Calculations on cubic HoZrCo4 (F-43m) with Meep, on r2SCAN yield a wire-grid extinction ratio at 365 nm of 31.7 dB and a wire-grid transmittance at 365 nm of 70 %.